First-principles data

crystal  space group  system  theory  result
orthorhombic CuCdO2  Cmme, no. 67  start: HSE06  DFT (HSE06)  HSE06 starting-point band gap for G0W0 1.74 eV
orthorhombic Nb3MnP4  Pnnm, no. 58  -  r2SCAN+rVV10  volume per atom 15.8 Å3/atom